fluorite-type AuGa<sub>2</sub> by LAK (remark: not checked against measurements) -> ballistic conductance per area (across the (001) plane) 0.685 ×10¹⁵ S/m², ballistic conductance per area (across the (110) plane) 0.678 ×10¹⁵ S/m², ballistic conductance per area (across the (111) plane) 0.706 ×10¹⁵ S/m², ballistic conductance per area (mean over all planes) 0.690 ×10¹⁵ S/m²
Ni3Sn (Pmmn), with the a axis shorter than b by RPBE (remark: not checked against measurements) -> ballistic conductance per area (across the (001) plane) 0.723 ×10¹⁵ S/m², ballistic conductance per area (across the (100) plane) 0.743 ×10¹⁵ S/m², ballistic conductance per area (across the (010) plane) 0.649 ×10¹⁵ S/m², ballistic conductance per area (across the (110) plane) 0.731 ×10¹⁵ S/m², ballistic conductance per area (across the (101) plane) 0.780 ×10¹⁵ S/m², ballistic conductance per area (across the (011) plane) 0.669 ×10¹⁵ S/m²
Ni<sub>12</sub>P<sub>5</sub> (I4/m), r2SCAN lattice parameters and atomic positions by r²SCAN -> ballistic conductance per area (across the (001) plane) 0.567 ×10¹⁵ S/m², ballistic conductance per area (across the (100) plane) 0.426 ×10¹⁵ S/m², ballistic conductance per area (across the (110) plane) 0.405 ×10¹⁵ S/m², ballistic conductance per area (across the (101) plane) 0.557 ×10¹⁵ S/m², ballistic conductance per area (across the (111) plane) 0.543 ×10¹⁵ S/m²
V<sub>2</sub>B<sub>3</sub> (Cmcm) by r²SCAN (remark: not checked against measurements) -> ballistic conductance per area (across the (111) plane) 0.766 ×10¹⁵ S/m², ballistic conductance per area (mean over all planes) 0.741 ×10¹⁵ S/m²
Mo<sub>2</sub>NiB<sub>2</sub> (Immm), crystal structure from r²SCAN, cell edges a, b, c in order of increasing length by GGA-PBEsol -> ballistic conductance per area (across the (001) plane) 0.441 ×10¹⁵ S/m², ballistic conductance per area (across the (100) plane) 0.420 ×10¹⁵ S/m², ballistic conductance per area (across the (010) plane) 0.469 ×10¹⁵ S/m², ballistic conductance per area (across the (110) plane) 0.452 ×10¹⁵ S/m², ballistic conductance per area (across the (101) plane) 0.417 ×10¹⁵ S/m², ballistic conductance per area (across the (011) plane) 0.468 ×10¹⁵ S/m²
SrPt<sub>3</sub>Al<sub>2</sub> (P6/mmm) by r²SCAN (remark: not checked against measurements; the lattice has imaginary phonons at 295 K in one or more functionals) -> ballistic conductance per area (across the (0001) plane) 0.754 ×10¹⁵ S/m², ballistic conductance per area (across the (10-10) plane) 0.266 ×10¹⁵ S/m², ballistic conductance per area (across the (11-20) plane) 0.281 ×10¹⁵ S/m², ballistic conductance per area (across the (10-11) plane) 0.641 ×10¹⁵ S/m², ballistic conductance per area (mean over all planes) 0.485 ×10¹⁵ S/m²
BaZnGe (P6<sub>3</sub>/mmc), r2SCAN lattice parameters and atomic positions by HSE -> ballistic conductance per area (across the (0001) plane) 0.0494 ×10¹⁵ S/m², ballistic conductance per area (across the (10-10) plane) 0.0861 ×10¹⁵ S/m², ballistic conductance per area (across the (11-20) plane) 0.0864 ×10¹⁵ S/m², ballistic conductance per area (across the (10-11) plane) 0.0829 ×10¹⁵ S/m²
La<sub>2</sub>CuGe<sub>6</sub> (Amm2), geometry optimized at the r²SCAN level, axis convention b < a < c by r²SCAN -> ballistic conductance per area (across the (111) plane) 0.321 ×10¹⁵ S/m²
ScGe<sub>2</sub> (Cmcm), r2SCAN-relaxed structure, c < a < b by HSE -> ballistic conductance per area (across the (111) plane) 0.627 ×10¹⁵ S/m²
Li5Sn2 (R-3m), r2SCAN structure by GGA-PBEsol -> ballistic conductance per area (across the (0001) plane) 0.316 ×10¹⁵ S/m², ballistic conductance per area (across the (10-10) plane) 0.317 ×10¹⁵ S/m², ballistic conductance per area (across the (11-20) plane) 0.311 ×10¹⁵ S/m², ballistic conductance per area (across the (10-11) plane) 0.322 ×10¹⁵ S/m²
LiLaBi2 (P4/nmm), r2SCAN structure by HSE (remark: without dispersion, so weakly bound layers or chains may lie too far apart) -> ballistic conductance per area (across the (001) plane) 0.0826 ×10¹⁵ S/m², ballistic conductance per area (across the (100) plane) 0.315 ×10¹⁵ S/m², ballistic conductance per area (across the (110) plane) 0.277 ×10¹⁵ S/m², ballistic conductance per area (across the (101) plane) 0.294 ×10¹⁵ S/m², ballistic conductance per area (across the (111) plane) 0.267 ×10¹⁵ S/m²
NiGe2 (Cmce), r2SCAN structure, axes c < b < a by r²SCAN -> ballistic conductance per area (across the (001) plane) 0.637 ×10¹⁵ S/m², ballistic conductance per area (across the (100) plane) 0.395 ×10¹⁵ S/m², ballistic conductance per area (across the (010) plane) 0.638 ×10¹⁵ S/m², ballistic conductance per area (across the (110) plane) 0.618 ×10¹⁵ S/m², ballistic conductance per area (across the (101) plane) 0.623 ×10¹⁵ S/m², ballistic conductance per area (across the (011) plane) 0.673 ×10¹⁵ S/m²
LaPd<sub>3</sub>S<sub>4</sub> (Pm-3n), r2SCAN lattice parameters and atomic positions by GGA-PBEsol -> ballistic conductance per area (across the (001) plane) 0.239 ×10¹⁵ S/m², ballistic conductance per area (across the (110) plane) 0.264 ×10¹⁵ S/m², ballistic conductance per area (across the (111) plane) 0.276 ×10¹⁵ S/m²
Mo<sub>3</sub>NiB<sub>3</sub> (Cmcm), crystal structure from r²SCAN, cell edges a, b, c in order of increasing length by r²SCAN with spin–orbit coupling -> ballistic conductance per area (across the (111) plane) 0.494 ×10¹⁵ S/m²
Al<sub>6</sub>Re (Cmcm) by GGA-PBEsol (remark: not checked against measurements) -> ballistic conductance per area (across the (111) plane) 0.255 ×10¹⁵ S/m², ballistic conductance per area (mean over all planes) 0.259 ×10¹⁵ S/m²
NbPd<sub>2</sub> (Immm) by TASK (remark: not checked against measurements) -> ballistic conductance per area (across the (111) plane) 0.991 ×10¹⁵ S/m², ballistic conductance per area (mean over all planes) 0.873 ×10¹⁵ S/m²
AgCd (Pm-3m), r2SCAN structure by LAK (remark: the lattice has imaginary phonons at 295 K in one or more functionals) -> ballistic conductance per area (across the (001) plane) 0.821 ×10¹⁵ S/m², ballistic conductance per area (across the (110) plane) 0.800 ×10¹⁵ S/m², ballistic conductance per area (across the (111) plane) 0.851 ×10¹⁵ S/m²
rock-salt NbC by r²SCAN (remark: not checked against measurements) -> ballistic conductance per area (across the (001) plane) 0.919 ×10¹⁵ S/m², ballistic conductance per area (across the (110) plane) 1.05 ×10¹⁵ S/m², ballistic conductance per area (across the (111) plane) 1.11 ×10¹⁵ S/m², ballistic conductance per area (mean over all planes) 1.05 ×10¹⁵ S/m²
VIr<sub>3</sub> (Pm-3m), r2SCAN lattice parameters and atomic positions by HSE -> ballistic conductance per area (across the (001) plane) 0.668 ×10¹⁵ S/m², ballistic conductance per area (across the (110) plane) 0.651 ×10¹⁵ S/m², ballistic conductance per area (across the (111) plane) 0.668 ×10¹⁵ S/m²
Cs7O (P-6m2), r2SCAN structure by HSE -> ballistic conductance per area (across the (0001) plane) 0.103 ×10¹⁵ S/m², ballistic conductance per area (across the (10-10) plane) 0.109 ×10¹⁵ S/m², ballistic conductance per area (across the (11-20) plane) 0.113 ×10¹⁵ S/m², ballistic conductance per area (across the (10-11) plane) 0.116 ×10¹⁵ S/m²
ZrTi<sub>2</sub>O (Cmmm), r2SCAN-relaxed structure, c < a < b by LAK -> ballistic conductance per area (across the (001) plane) 0.359 ×10¹⁵ S/m², ballistic conductance per area (across the (100) plane) 0.588 ×10¹⁵ S/m², ballistic conductance per area (across the (010) plane) 0.507 ×10¹⁵ S/m², ballistic conductance per area (across the (110) plane) 0.570 ×10¹⁵ S/m², ballistic conductance per area (across the (101) plane) 0.465 ×10¹⁵ S/m², ballistic conductance per area (across the (011) plane) 0.394 ×10¹⁵ S/m²
HfBi<sub>2</sub> (Pnnm), r2SCAN-relaxed structure, c < a < b by LAK (remark: without dispersion, so weakly bound layers or chains may lie too far apart) -> ballistic conductance per area (across the (111) plane) 0.112 ×10¹⁵ S/m²
C54-TiSi<sub>2</sub>, axes labelled so that c > b > a by r²SCAN (remark: not checked against measurements) -> ballistic conductance per area (across the (001) plane) 0.537 ×10¹⁵ S/m², ballistic conductance per area (across the (100) plane) 0.674 ×10¹⁵ S/m², ballistic conductance per area (across the (010) plane) 0.593 ×10¹⁵ S/m², ballistic conductance per area (across the (110) plane) 0.657 ×10¹⁵ S/m², ballistic conductance per area (across the (101) plane) 0.646 ×10¹⁵ S/m², ballistic conductance per area (across the (011) plane) 0.614 ×10¹⁵ S/m²
SrNi<sub>4</sub>Sn<sub>2</sub> (I4/mcm), r2SCAN lattice parameters and atomic positions by LAK -> ballistic conductance per area (across the (001) plane) 0.609 ×10¹⁵ S/m², ballistic conductance per area (across the (100) plane) 0.403 ×10¹⁵ S/m², ballistic conductance per area (across the (110) plane) 0.399 ×10¹⁵ S/m², ballistic conductance per area (across the (101) plane) 0.563 ×10¹⁵ S/m², ballistic conductance per area (across the (111) plane) 0.516 ×10¹⁵ S/m²
YNiGa (Pnma), geometry optimized at the r²SCAN level, axis convention b < a < c by LAK -> ballistic conductance per area (across the (001) plane) 0.361 ×10¹⁵ S/m², ballistic conductance per area (across the (100) plane) 0.471 ×10¹⁵ S/m², ballistic conductance per area (across the (010) plane) 0.528 ×10¹⁵ S/m², ballistic conductance per area (across the (110) plane) 0.532 ×10¹⁵ S/m², ballistic conductance per area (across the (101) plane) 0.439 ×10¹⁵ S/m², ballistic conductance per area (across the (011) plane) 0.493 ×10¹⁵ S/m²
Sc5Rh2In4 (Pbam), r2SCAN structure, axes c < a < b by r²SCAN with spin–orbit coupling -> ballistic conductance per area (across the (111) plane) 0.407 ×10¹⁵ S/m²
Ti<sub>2</sub>SnC MAX phase (P6<sub>3</sub>/mmc), r2SCAN lattice parameters and atomic positions by HSE -> ballistic conductance per area (across the (0001) plane) 0.315 ×10¹⁵ S/m², ballistic conductance per area (across the (10-10) plane) 0.641 ×10¹⁵ S/m², ballistic conductance per area (across the (11-20) plane) 0.642 ×10¹⁵ S/m², ballistic conductance per area (across the (10-11) plane) 0.644 ×10¹⁵ S/m²
L12 Pt<sub>3</sub>Zn (Pm-3m), r2SCAN lattice parameters and atomic positions by LAK -> ballistic conductance per area (across the (001) plane) 1.12 ×10¹⁵ S/m², ballistic conductance per area (across the (110) plane) 1.13 ×10¹⁵ S/m², ballistic conductance per area (across the (111) plane) 1.15 ×10¹⁵ S/m²
LuZn<sub>2</sub> (Imma), crystal structure from r²SCAN, cell edges a, b, c in order of increasing length by GGA-PBEsol -> ballistic conductance per area (across the (111) plane) 0.605 ×10¹⁵ S/m²
SrMg<sub>2</sub> Laves phase, r2SCAN lattice parameters and atomic positions by HSE -> ballistic conductance per area (across the (0001) plane) 0.326 ×10¹⁵ S/m², ballistic conductance per area (across the (10-10) plane) 0.362 ×10¹⁵ S/m², ballistic conductance per area (across the (11-20) plane) 0.377 ×10¹⁵ S/m², ballistic conductance per area (across the (10-11) plane) 0.374 ×10¹⁵ S/m²
Cu3Au-type PdCu<sub>3</sub> by HSE (remark: not checked against measurements) -> ballistic conductance per area (across the (001) plane) 0.822 ×10¹⁵ S/m², ballistic conductance per area (across the (110) plane) 0.885 ×10¹⁵ S/m², ballistic conductance per area (across the (111) plane) 0.882 ×10¹⁵ S/m², ballistic conductance per area (mean over all planes) 0.856 ×10¹⁵ S/m²
BaIrIn2 (Cmcm), r2SCAN structure, axes a < c < b by HSE -> ballistic conductance per area (across the (111) plane) 0.402 ×10¹⁵ S/m²